aqueous [MnCl(OH)(H2O)4], octahedral, sextet by ωB97M-V/SMD//B3LYP-D4 with no outer waters (remark: a structure keeps a stray imaginary mode) => Mn-Cl bond order (Wiberg) 0.31, Wiberg bond order of the Mn–hydroxide bond 0.25, min. Mn–O(aqua) Wiberg bond order (WBO) 0.10, max Wiberg BO for Mn–aqua bonds 0.13